First-principles data

formula, space group, case, method, remark, result, observed
trigonal ordered WSe1.25Te0.75, #156, -, PBE+D3(BJ), doubtful, CBM effective mass 0.44 m₀, -
rhombohedral Bi2Te2Se, #166, -3% isotropic strain within the (0001) plane, PBE+D3(BJ), -, mean atomic volume 31 Å³/atom, -
tetragonal SnPbBa2O6, #123, -3% isotropic strain within the (001) plane, PBE, -, E(ε) − E(0) 24.27 meV per atom; average in-plane stress (σxx + σyy)/2 (tensile > 0) -8.671 GPa, -
monoclinic ZnCd2Te3, #8, -, mBJ, -, CBM effective mass 0.15 m₀, -
hexagonal SnS, #187, -, PBEsol, -, bulk elastic modulus 51 GPa, SnS (alpha): bulk modulus = 36.6 GPa
orthorhombic InAs, #71, -, PBEsol, -, density of states within about 0.4 eV of the Fermi energy 0.516 states/eV per atom, -
Al2InGaO6, R3, at 6 GPa, PBEsol, -, lattice parameter along the a axis 4.996 angstrom; lattice parameter c 13.27 angstrom; D_calc 5.809 g cm⁻³; avg. NN distance rNN 1.906 angstrom; d_min(Al–first shell) 1.873 angstrom; maximum first-shell bond length around aluminum 1.984 angstrom, -
rhombohedral In2O3, #148, shear strain of +3.6% between the [0001] and [11-20] directions, HSE06@PBE, -, calculated electronic band gap 2.6 eV, "unstrained In2O3 (Ia-3): band gap = 2.6 eV (298 K, indirect)"
rhombohedral ordered Hf0.4Ti0.6N, #166, -, PET-OMAD-S (machine-learned potential), -, mean atomic volume 10 Å³/atom, -
rhombohedral ordered Mg0.75Zn0.25S, #166, P = 6 GPa, PBE, -, CBM effective mass 0.32 m₀, -
orthorhombic InAuSTe, #24, -, PBEsol, -, D_calc 7.050 g cm⁻³; avg. NN distance rNN 2.553 angstrom; lattice parameter along the a axis 6.003 angstrom; cell parameter along the b axis 6.069 angstrom; lattice parameter c 12.19 angstrom; average distance from the Au site to its 4 nearest neighbors 2.600 angstrom, -
tetragonal SnPbBa2F8, #99, -, SevenNet-l3i5+D3(BJ) (machine-learned potential), -, enthalpy of formation -3.2 eV/atom, -
tetragonal MnTl2F6, #136, -, r2SCAN, -, total magnetic moment per atom 0.4 μB/atom, -
trigonal TiVHfO6, #156, -, PBEsol, -, total magnetic moment per atom 0.1 μB/atom, -
orthorhombic NbHf3O8, #38, -1% [010] uniaxial strain, PBEsol, -, mean atomic volume 11 Å³/atom, -
rhombohedral ordered Zr0.8Hf0.2O2, #166, +1% isotropic strain within the (0001) plane, PBEsol, -, strain component in the direction normal to (0001) -1.196 %, -